Computed values

1. wurtzite Al₀.₆₇Sc₀.₃₃N(0001) thin-film capacitor with its top and bottom Al(111) electrodes shorted together, 8 cation planes thick, ordered alloy with zigzag chains of the rarer cation, fcc Al strained to fit the film, abrupt single-domain model, with 1/3 N removed for each outermost cation at its top interface, polarized away from the top interface: r2SCAN+rVV10 (remark: not checked against measurements) out-of-plane polarization in the film's middle as a share of the bulk's 101 %
2. a shorted capacitor of tetragonal (P4mm) BaTiO3 (001) between Pt(001) electrodes, 17 cation planes thick, ending in BaO, at -2% biaxial strain, fcc Pt strained to fit the film, abrupt single-domain model: r2SCAN+rVV10 (remark: not checked against measurements) out-of-plane polarization in the film's middle as a share of the bulk's 107 %
3. shorted thin-film capacitor of wurtzite-structured Al₀.₆₇Sc₀.₃₃N(0001) with Ti-terminated TiN(111) as top and bottom electrodes, 12 cation layers thick, ordered alloy with minority cations in zigzag chains, rock-salt TiN strained to match the film, abrupt interfaces, single domain: r2SCAN+rVV10 (remark: not checked against measurements; the electrode is strained by up to 5.6%) out-of-plane polarization in the film's middle as a share of the bulk's 104 %
4. wurtzite Al₀.₇₅Sc₀.₂₅N(0001) thin-film capacitor with its top and bottom Mo(110) electrodes shorted together, 8 cation monolayers, alloy ordered with zigzag chains of the minor cation, misfit taken up by straining the bcc Mo, atomically abrupt interfaces, no domain walls: r2SCAN+rVV10 (remark: not checked against measurements; the electrode is strained by up to 6.3%) out-of-plane polarization in the film's middle as a share of the bulk's 103 %